Simulation summary

DFT-r2SCAN predicts that the Si_Co substitutional defect at the Σ11 (113) symmetric [1-10]-tilt grain boundary in fluorite CoSi2 (substituting on the most open Co site, one antisite atom per 0.94 nm²) (remark: not checked against measurements) has a segregation energy relative to a substitutional site in bulk CoSi2 (negative = favorable segregation) of 0.44 eV.

DFT-r2SCAN predicts that Si-site B at the coincidence heterointerface of CoSi2(111) and cubic (3C) SiC(111) with both surfaces terminated by Si (one solute atom per 1.10 nm², matched at 9:13 surface cells, rotated by 13.9°, SiC strained by 1.5% and 1.5%) (remark: not checked against measurements; an idealized interface, with no sites tried inside the SiC; the solute relaxes over 1 Å off that site) has an E_seg at the most stable segregation site, relative to a substitutional site in bulk CoSi2 (negative if bound) of -1.02 eV.

DFT-r2SCAN gives S substituting for Co at the coincidence interface of Si-terminated CoSi2(111) with N-terminated WC-type TaN(0001) (substituting for Co 1.9 Å from the interface plane, one solute atom per 0.86 nm², matched at 7:12 surface cells, rotated by 10.9°, TaN strained by -2.2% and -2.2%) (remark: not checked against measurements; an idealized interface, with no sites tried inside the TaN; a lower structure may exist; the clean interface may be only metastable) a segregation energy relative to a substitutional site in bulk CoSi2 (negative = favorable segregation) of -1.07 eV.

RPBE gives Cu substituting for Co at the coincidence interface of Si-terminated CoSi2(111) with Ti(0001) (one solute atom per 0.86 nm², matched at 7:12 surface cells, rotated by 10.9°, Ti strained by -2.2% and -2.2%) (remark: not checked against measurements; an idealized interface, with no sites tried inside the Ti; the partner has distorted; the interface was relaxed in a higher electronic state) an E_seg at the most stable segregation site, relative to a substitutional site in bulk CoSi2 (negative if bound) of -0.05 eV.

DFT-r2SCAN predicts that carbon substituted for silicon at the coincidence interface between silicon-terminated CoSi2(111) and ruthenium (0001) (substituting for Si 2.5 Å from the interface plane, one solute atom per 0.86 nm², matched at 7:13 surface cells, rotated by 5.2°, Ru strained by 2% and 2%) (remark: not checked against measurements; an idealized interface, with no sites tried inside the Ru) has a segregation energy relative to a substitutional site in bulk CoSi2 (negative = favorable segregation) of -0.90 eV.

RPBE predicts that Ti substituting for Co at the coincidence interface of Si-terminated CoSi2(111) with β-Si3N4(0001) (one solute atom per 0.49 nm², matched at 4:1 surface cells, rotated by 0°, Si3N4 strained by -1.2% and -1.2%) (remark: not checked against measurements; an idealized interface, with no sites tried inside the Si3N4) has an E_seg at the most stable segregation site, relative to a substitutional site in bulk CoSi2 (negative if bound) of -0.46 eV.